Computed values

Mo deposition via MoCl5(g) + 5/8 Si2H6(g) → Mo(s) + 5/4 SiCl4(g) + 15/8 H2(g); optB88-vdW//rev-vdW-DF2 (remark: this method missed its lab check, putting depositions too far uphill); ΔEel for the reaction: -3.13 eV; Gibbs free energy change at 200 °C for gaseous reactants and products each at 1 bar: -3.77 eV; Gibbs free energy change at 300 °C for gaseous reactants and products each at 1 bar: -3.89 eV; Gibbs free energy change at 400 °C for gaseous reactants and products each at 1 bar: -4.01 eV
a-InGaO (In:Ga = 2:1), O atom (bonded to 2 In and 2 Ga; 3.59 Å from the defect) at an O vacancy (charge +2; the missing O was bonded to 2 In and 2 Ga; nearest metals In at 2.1 Å, Ga at 2.2 Å, In at 2.2 Å, Ga at 2.5 Å and Ga at 3.7 Å); DFT-r2SCAN (remark: not checked against measurements; a learned potential made the glass; without the cell's charged background, about 0.2 eV higher per unit of positive charge; with the core hole its sign may differ); initial-state chemical shift of the O 1s binding energy from its mean in the defect-free film: 0.43 eV; initial-state contribution to the O 1s binding energy shift, referenced to the same atom with no defect present: -0.17 eV
intermetallic Mo3Al (Pm-3n), Re_Mo; DFT-r2SCAN; Bader charge on Re: -1.64 e; Re magnetic moment: 0 μB; V_rel: -1.2 Å³; minimum Re-Mo distance: 2.48 Å; minimum Re-Al distance: 2.75 Å
ordered Mg0.75Cd0.25Te (P-43m), Zn_i, chemically ordered alloy; r²SCAN+rVV10 with HSE06 band edges (remark: a lower state may be missing; a further charge may be stable); most positive stable charge: 2 e; lowest thermodynamically stable charge state: 0.00 e
La-doped polar orthorhombic HfO2 (Pca2₁) with La on 6.25% of cation sites and charge-compensating vacancies on 1.56% of O sites, (111) thin film under +3% epitaxial strain, equal biaxial, one Hf30La2O63 SQS supercell, single-domain, Cartesian 1 along the longest lattice vector of the polar cell, 3 along +P with fluorite as the zero of polarization; DFT-PBEsol (remark: not checked against measurements); piezoelectric charge constant d33,f of a clamped film, perpendicular to the film plane: 0.28 pm/V
orthorhombic antipolar HfO2 (space group No. 61, Pbca) containing lanthanum on 6.25% and vanadium on 6.25% of its cation sites, fully relaxed, single Hf28La2V2O64 SQS; r²SCAN+rVV10; effective coordination number of lanthanum: 6.9; d_mean(La), bond length: 2.372 Å; effective coordination number of hafnium: 6.7; d_mean(Hf), bond length: 2.133 Å; effective coordination number of vanadium: 5.1; d_mean(V), bond length: 1.908 Å
Si-substituted Pca2₁ Hf0.25Zr0.75O2, 3.12% of cation sites, unstressed, one Zr24Hf7SiO64 special quasi-random structure, single-domain, long axis labelled 1, positive 3 along the polarization relative to the fluorite parent phase; r²SCAN+rVV10 (remark: not checked against measurements); elastic constant C11: 332 GPa; elastic constant C22: 356 GPa; elastic constant C33: 374 GPa; elastic constant C23: 116 GPa; elastic constant C13: 96 GPa; elastic constant C12: 115 GPa
Al (Fm-3m), Br trapped at a vacancy, Br next to 12 Al, including the vacancy's formation, Br taken from Br2 gas; RPBE on rescaled r²SCAN geometries (remark: not checked against measurements); solution energy without ZPE correction: 2.12 eV; dissolution energy with r2SCAN zero-point correction: 2.13 eV
HfO2 (Pca21), Zr on Hf's site next to Zr on Hf's site, charge -1, spin 1/2, about C1 symmetry, nucleus: O with 2 Hf at 2.01 to 2.08 Å and 1 Zr at 2.19 Å, 3.58 Å from the atom with the most spin; DD-PBE0 on HSE06 geometries (remark: the electron may be partly the host's own); ¹⁷O isotropic hyperfine coupling constant: -16.2 MHz; anisotropic ¹⁷O hyperfine coupling constant b (A∥ = a + 2b): -4.39 MHz; ¹⁷O quadrupole coupling constant: 1.80 MHz; Voronoi spin population of the atom: 0.061 electrons
amorphous TiSi with one Ti atom replaced by In, site average; DFT-r2SCAN (remark: not checked against measurements; a learned potential made the glass); substitutional formation energy referenced to bulk In and bulk Ti: 2.02 eV
bare zinc-blende ZnS(110), etch step *SH + *SH → *S + H2S(g) (H2S forming from SH and a neighbouring SH; once the site has reacted with 2 HF), 1.22 nm² cell; r²SCAN+rVV10 (remark: not checked against measurements; the initial surface has a lower form; the initial surface may have a lower form); ΔE_rxn (to separated products): 0.03 eV; reaction energy with the products still adsorbed: -0.71 eV
MgSiO3 with an amorphous structure, one N2 molecule, min.-energy site, 1 cell, d(center–nearest atom) = 2.5 Å in pristine glass, min. contact d(N···Mg) = 2.44 Å; r²SCAN+rVV10 (remark: not checked against measurements; a learned potential made the glass; bonds of the glass change); E_sol (vs. free gas, < 0 if bound): 0.01 eV; ZPE correction to E_sol: 0.05 eV
Ba-doped polar orthorhombic Hf0.5Zr0.5O2 (Pca2₁) with Ba on 6.25% of cation sites and charge-compensating vacancies on 3.12% of O sites, (111) thin film under 0% epitaxial strain, equal biaxial, one Hf15Zr15Ba2O62 SQS supercell, single-domain, Cartesian 1 along the longest lattice vector of the polar cell, 3 along +P with fluorite as the zero of polarization; r²SCAN+rVV10 (remark: not checked against measurements); piezoelectric constant e33: -1.60 C m⁻²; piezoelectric constant e31: -1.53 C m⁻²; piezoelectric constant e32: -2.00 C m⁻²; piezoelectric constant e15: -0.30 C m⁻²; piezoelectric constant e24: 0.50 C m⁻²
monoclinic ZrO2 (P21/c), W_Zr, charge +1, spin 1/2, about C1 symmetry, nucleus: Zr with 7 O at 2.05 to 2.27 Å, 3.44 Å from the atom with the most spin; DFT-HSE06 (remark: hardly checked against measurements for such a metal; the isotropic part is numerically unsure by about 3 MHz; the isotropic part lacks core polarization); a_iso(⁹¹Zr): -16.6 MHz
amorphous In-Ga-Zn-O (In:Ga:Zn = 5:1:3), O atom (bonded to 2 In and 1 Zn; 3.99 Å from the defect) at interstitial H (charge -1; as a hydroxyl; nearest metals In at 2.5 Å, In at 2.6 Å, In at 2.6 Å, Ga at 2.7 Å and Zn at 3.0 Å); DFT-r2SCAN (remark: such values missed their lab check; a learned potential made the glass; it may ionize in a larger cell; metals trap two of the electrons, and in HSE06 such forms are almost never as stable as charge +1); ¹⁷O QCC (C_Q): 3.02 MHz; quadrupole asymmetry parameter η: 0.54
Ruddlesden-Popper Sr4Ti3O10, (001) film clamped to the lattice of LaNiO3, space group Cmce, the ideal Ruddlesden-Popper cell's axes a ≤ b; DFT (LDA) (remark: the same calculation in PBEsol on the r2SCAN+rVV10 structure missed its lab check; the Ruddlesden-Popper cell can't hold tilts that may lower it); a-axis high-frequency permittivity ε∞: 5.83; ε∞ (E ∥ b): 5.83; optical-frequency dielectric constant for E ∥ c: 5.47
formation of Al(CH3)2* and H* from AlH(CH3)2* on the Al/Co-terminated CoAl(110) slab with CO preadsorbed at a surface density of 6.6 nm⁻², cell cross-section 0.91 nm^2; rev-vdW-DF2 (remark: this method puts whole depositions too far uphill); energy change of the surface reaction, each species adsorbed on its own: -0.37 eV
zinc-blende GaP (F-43m), Ag on Ga's site, in its lowest form at each charge; DFT-HSE06 (remark: the spin is unsure; not checked against measurements); formation energy change ΔE_form of the defect in charge state 0 for a -1.5% hydrostatic change in cell volume: 38 meV; formation energy change ΔE_form of the defect in charge state 0 for a +1.5% hydrostatic change in cell volume: -39 meV; strain-induced change in formation energy of the defect in charge state 0, most favourable orientation, (001) biaxial strain of -2%: -98 meV; strain-induced change in formation energy of the defect in charge state 0, most favourable orientation, (001) biaxial strain of +2%: -139 meV; strain-induced shift in formation energy for the lowest-energy defect orientation, uniaxial stress along [110], -1% strain, q = 0: -10 meV; strain-induced shift in formation energy for the lowest-energy defect orientation, uniaxial stress along [110], +1% strain, q = 0: -69 meV
initially bare surface of amorphous Al2O3 with sulfur replacing 2.7 oxygen atoms per square nanometer, reaction O(surface) + H2S(g) → S(surface) + H2O(g), 1.11 nm^2 surface supercell; r²SCAN+rVV10 (remark: not checked against measurements; a rebuilt layer, which a real surface needn't reach; one patch of a glass that a learned potential made); mean differential reaction energy over the range from zero to this coverage: 0.33 eV; mean ΔE_rxn from 0.9 nm⁻² up to this coverage: 0.40 eV
Si2N2O (Cmc21), Cr_Si, charge -2, spin 2, about C1 symmetry, nucleus: Si with 1 O at 1.65 Å and 3 N at 1.65 to 1.76 Å, 3.03 Å from the atom with the most spin; DD-PBE0 on HSE06 geometries (remark: the isotropic part lacks core polarization); ²⁹Si isotropic hf coupling (Axx + Ayy + Azz)/3: -5.14 MHz; b(²⁹Si) (A∥ = a + 2b): -0.49 MHz
polar orthorhombic (Pca21) HfO2 with La on 6.25% of the cation sites and Ta on 6.25% of the cation sites, (001) film at +2% biaxial strain, one quasi-random Hf28La2Ta2O64 cell, uniform polarization reversal through the tetragonal structure; HSE06 on r²SCAN+rVV10 geometries (remark: not checked against measurements; the path passes a structure below both polar states; the tetragonal structure is no minimum here, so the path may pass by others); barrier height for polarization switching: 30.9 meV per formula unit
rutile SnO2 (P42/mnm), In on Sn's site next to In on Sn's site, charge +1, spin 3/2, about C1 symmetry, nucleus: O with 2 Sn at 2.16 to 2.17 Å and 1 In at 2.29 Å, 2.93 Å from the atom with the most spin; r²SCAN on HSE06 geometries (remark: a lower, rearranged state exists; a state with opposed spins is lower; the ground state is unsure; in a test radical the isotropic part was over 25% off the all-electron value); ¹⁷O isotropic hyperfine coupling constant: -27.1 MHz; anisotropic ¹⁷O hyperfine coupling constant b (A∥ = a + 2b): -34.6 MHz
glassy Ga2O3, O atom (bonded to 3 Ga; 3.06 Å from the defect) at an O vacancy holding one H (charge -1; as H on metal; the missing O was bonded to 3 Ga; nearest metals Ga at 1.4 Å, Ga at 1.7 Å, Ga at 2.1 Å, Ga at 3.1 Å and Ga at 3.5 Å); DFT-r2SCAN (remark: not checked against measurements; a learned potential made the glass; metals trap two of the electrons; without the cell's charged background, about 0.2 eV higher per unit of positive charge; with the core hole its sign may differ); initial-state chemical shift of the O 1s binding energy from its mean in the defect-free film: 0.13 eV; initial-state contribution to the O 1s binding energy shift, referenced to the same atom with no defect present: -0.19 eV
alpha-cristobalite SiO2 (101) surface bearing 4.9 F per square nanometre, etch step (*O)SiF3 + F(g) → *O• + SiF4(g) (F• breaking the last Si-O back bond, from the Si side; once the site has reacted with 2 HF), 1.63 nm^2 surface supercell; HSE06-D3(BJ)//r²SCAN+rVV10 (remark: not checked against measurements); reactant adsorption energy before reaction (negative means binding): -0.04 eV; reaction energy from the separated reactants to the separated products: -0.53 eV; reaction energy from the separated reactants to the adsorbed products, before desorption: -0.88 eV; ΔE_des of the gaseous product: 0.35 eV